Calculated properties

[Boltzmann equation in r2SCAN+rVV10] monoclinic AgZnGaTe3 (#8): wave-like tunneling fraction of the lattice thermal conductivity at 300 K from r2SCAN with van der Waals corrections = 2.15 %, r2SCAN Boltzmann-transport lattice thermal conductivity anisotropy (highest/lowest direction) at 300 K = 1.36, lattice thermal conductivity along the least conductive direction at 300 K (BTE, r2SCAN) = 2.55 W/mK, average frequency-normalised phonon broadening at 300 K from r2SCAN including dispersion interactions = 2.2 %, BTE-calculated mean phonon thermal conductivity κ_ph at 300 K using the r²SCAN functional = 2.94 W/mK
[Boltzmann equation in r2SCAN+rVV10] tetragonal Cs2SnTe5 (#140): wave-like tunneling fraction of the lattice thermal conductivity at 300 K from r2SCAN with van der Waals corrections = 18.68 %, r2SCAN Boltzmann-transport lattice thermal conductivity anisotropy (highest/lowest direction) at 300 K = 1.92, lattice thermal conductivity along the least conductive direction at 300 K (BTE, r2SCAN) = 0.45 W/mK, average frequency-normalised phonon broadening at 300 K from r2SCAN including dispersion interactions = 2.9 %, BTE-calculated mean phonon thermal conductivity κ_ph at 300 K using the r²SCAN functional = 0.59 W/mK
[Boltzmann equation in r2SCAN+rVV10] trigonal Ge2Te3 (#162): wave-like tunneling fraction of the lattice thermal conductivity at 300 K from r2SCAN with van der Waals corrections = 6.13 %, average frequency-normalised phonon broadening at 300 K from r2SCAN including dispersion interactions = 2.6 %
[Boltzmann equation in r2SCAN+rVV10] tetragonal LaOI (#129): wave-like tunneling fraction of the lattice thermal conductivity at 300 K from r2SCAN with van der Waals corrections = 1.05 %, r2SCAN+rVV10 anisotropy ratio (max/min) of the lattice thermal conductivity at 300 K = 7.42, smallest principal value of the lattice thermal conductivity tensor at 300 K from r²SCAN with van der Waals interactions = 1.15 W/mK, average frequency-normalised phonon broadening at 300 K from r2SCAN including dispersion interactions = 1.55 %, r2SCAN orientation-averaged lattice thermal conductivity κ_lat at T = 300 K (dispersion included for layered and chain crystals) = 6.06 W/mK
[Boltzmann equation in r2SCAN+rVV10] orthorhombic ScInTe3 (#36): wave-like tunneling fraction of the lattice thermal conductivity at 300 K from r2SCAN with van der Waals corrections = 2.34 %, lattice thermal conductivity along the least conductive direction at 300 K (BTE, r2SCAN) = 0.64 W/mK, average frequency-normalised phonon broadening at 300 K from r2SCAN including dispersion interactions = 1.7 %, BTE-calculated mean phonon thermal conductivity κ_ph at 300 K using the r²SCAN functional = 2.56 W/mK
[Boltzmann equation in r2SCAN+rVV10] CuGa3P2Se2 (P-4m2): wave-like tunneling fraction of the lattice thermal conductivity at 300 K from r2SCAN with van der Waals corrections = 0.85 %, r2SCAN Boltzmann-transport lattice thermal conductivity anisotropy (highest/lowest direction) at 300 K = 1.88, lattice thermal conductivity along the least conductive direction at 300 K (BTE, r2SCAN) = 7.23 W/mK, average frequency-normalised phonon broadening at 300 K from r2SCAN including dispersion interactions = 1.3 %, BTE-calculated mean phonon thermal conductivity κ_ph at 300 K using the r²SCAN functional = 11.47 W/mK
[Boltzmann equation in r2SCAN+rVV10] tetragonal K2HgSnTe4 (#121): wave-like tunneling fraction of the lattice thermal conductivity at 300 K from r2SCAN with van der Waals corrections = 10.15 %, r2SCAN Boltzmann-transport lattice thermal conductivity anisotropy (highest/lowest direction) at 300 K = 2.01, lattice thermal conductivity along the least conductive direction at 300 K (BTE, r2SCAN) = 0.55 W/mK, average frequency-normalised phonon broadening at 300 K from r2SCAN including dispersion interactions = 4.5 %, BTE-calculated mean phonon thermal conductivity κ_ph at 300 K using the r²SCAN functional = 0.74 W/mK
[Boltzmann equation in r2SCAN+rVV10] trigonal Rb3LaSb2O6 (#164): wave-like tunneling fraction of the lattice thermal conductivity at 300 K from r2SCAN with van der Waals corrections = 11.1 %, r2SCAN Boltzmann-transport lattice thermal conductivity anisotropy (highest/lowest direction) at 300 K = 1.73, lattice thermal conductivity along the least conductive direction at 300 K (BTE, r2SCAN) = 1.13 W/mK, average frequency-normalised phonon broadening at 300 K from r2SCAN including dispersion interactions = 3.7 %, BTE-calculated mean phonon thermal conductivity κ_ph at 300 K using the r²SCAN functional = 1.68 W/mK
[Boltzmann equation in r2SCAN+rVV10] wurtz-stannite Ag2CdGeS4: wave-like tunneling fraction of the lattice thermal conductivity at 300 K from r2SCAN with van der Waals corrections = 23.42 %, r2SCAN Boltzmann-transport lattice thermal conductivity anisotropy (highest/lowest direction) at 300 K = 1.72, lattice thermal conductivity along the least conductive direction at 300 K (BTE, r2SCAN) = 0.43 W/mK, average frequency-normalised phonon broadening at 300 K from r2SCAN including dispersion interactions = 4.7 %, BTE-calculated mean phonon thermal conductivity κ_ph at 300 K using the r²SCAN functional = 0.59 W/mK
[Boltzmann equation in r2SCAN+rVV10] orthorhombic CuInTeS (#24): wave-like tunneling fraction of the lattice thermal conductivity at 300 K from r2SCAN with van der Waals corrections = 1.45 %, r2SCAN Boltzmann-transport lattice thermal conductivity anisotropy (highest/lowest direction) at 300 K = 1.33, lattice thermal conductivity along the least conductive direction at 300 K (BTE, r2SCAN) = 4.57 W/mK, average frequency-normalised phonon broadening at 300 K from r2SCAN including dispersion interactions = 1.9 %, BTE-calculated mean phonon thermal conductivity κ_ph at 300 K using the r²SCAN functional = 5.48 W/mK
[Boltzmann equation in r2SCAN+rVV10] NaMn3Cl8 (C2/m): wave-like tunneling fraction of the lattice thermal conductivity at 300 K from r2SCAN with van der Waals corrections = 19.49 %, average frequency-normalised phonon broadening at 300 K from r2SCAN including dispersion interactions = 7.0 %
[Boltzmann equation in r2SCAN+rVV10] monoclinic LaSc3Te6 (#11): wave-like tunneling fraction of the lattice thermal conductivity at 300 K from r2SCAN with van der Waals corrections = 10.17 %, r2SCAN Boltzmann-transport lattice thermal conductivity anisotropy (highest/lowest direction) at 300 K = 2.25, lattice thermal conductivity along the least conductive direction at 300 K (BTE, r2SCAN) = 1.20 W/mK, average frequency-normalised phonon broadening at 300 K from r2SCAN including dispersion interactions = 1.8 %, BTE-calculated mean phonon thermal conductivity κ_ph at 300 K using the r²SCAN functional = 1.87 W/mK
[Boltzmann equation in r2SCAN+rVV10] orthorhombic K2ZnTe2 (#72): wave-like tunneling fraction of the lattice thermal conductivity at 300 K from r2SCAN with van der Waals corrections = 8.20 %, r2SCAN Boltzmann-transport lattice thermal conductivity anisotropy (highest/lowest direction) at 300 K = 2.14, lattice thermal conductivity along the least conductive direction at 300 K (BTE, r2SCAN) = 0.76 W/mK, average frequency-normalised phonon broadening at 300 K from r2SCAN including dispersion interactions = 3.2 %, BTE-calculated mean phonon thermal conductivity κ_ph at 300 K using the r²SCAN functional = 1.11 W/mK
[Boltzmann equation in r2SCAN+rVV10] monoclinic Cu2CdSiTeS3 (#8): wave-like tunneling fraction of the lattice thermal conductivity at 300 K from r2SCAN with van der Waals corrections = 2.68 %, r2SCAN Boltzmann-transport lattice thermal conductivity anisotropy (highest/lowest direction) at 300 K = 1.21, lattice thermal conductivity along the least conductive direction at 300 K (BTE, r2SCAN) = 3.15 W/mK, average frequency-normalised phonon broadening at 300 K from r2SCAN including dispersion interactions = 3.5 %, BTE-calculated mean phonon thermal conductivity κ_ph at 300 K using the r²SCAN functional = 3.45 W/mK
[Boltzmann equation in r2SCAN+rVV10] monoclinic Al2Te3 (#9): wave-like tunneling fraction of the lattice thermal conductivity at 300 K from r2SCAN with van der Waals corrections = 1.72 %, r2SCAN Boltzmann-transport lattice thermal conductivity anisotropy (highest/lowest direction) at 300 K = 1.55, lattice thermal conductivity along the least conductive direction at 300 K (BTE, r2SCAN) = 2.67 W/mK, average frequency-normalised phonon broadening at 300 K from r2SCAN including dispersion interactions = 0.9 %, BTE-calculated mean phonon thermal conductivity κ_ph at 300 K using the r²SCAN functional = 3.22 W/mK
[Boltzmann equation in r2SCAN+rVV10] tetragonal AgIn3As2Se2 (#115): wave-like tunneling fraction of the lattice thermal conductivity at 300 K from r2SCAN with van der Waals corrections = 5.32 %, average frequency-normalised phonon broadening at 300 K from r2SCAN including dispersion interactions = 3.0 %
[Boltzmann equation in r2SCAN+rVV10] tetragonal LaSnO (#129): wave-like tunneling fraction of the lattice thermal conductivity at 300 K from r2SCAN with van der Waals corrections = 3.02 %, average frequency-normalised phonon broadening at 300 K from r2SCAN including dispersion interactions = 4.1 %
[Boltzmann equation in r2SCAN+rVV10] CsNdCdTe3 (Cmcm): wave-like tunneling fraction of the lattice thermal conductivity at 300 K from r2SCAN with van der Waals corrections = 8.13 %, r2SCAN Boltzmann-transport lattice thermal conductivity anisotropy (highest/lowest direction) at 300 K = 3.52, lattice thermal conductivity along the least conductive direction at 300 K (BTE, r2SCAN) = 0.40 W/mK, average frequency-normalised phonon broadening at 300 K from r2SCAN including dispersion interactions = 2.4 %, BTE-calculated mean phonon thermal conductivity κ_ph at 300 K using the r²SCAN functional = 0.91 W/mK
[Boltzmann equation in r2SCAN+rVV10] orthorhombic Ba2SrThTe7 (#44): wave-like tunneling fraction of the lattice thermal conductivity at 300 K from r2SCAN with van der Waals corrections = 23.88 %, r2SCAN Boltzmann-transport lattice thermal conductivity anisotropy (highest/lowest direction) at 300 K = 1.36, lattice thermal conductivity along the least conductive direction at 300 K (BTE, r2SCAN) = 0.47 W/mK, average frequency-normalised phonon broadening at 300 K from r2SCAN including dispersion interactions = 5.1 %, BTE-calculated mean phonon thermal conductivity κ_ph at 300 K using the r²SCAN functional = 0.54 W/mK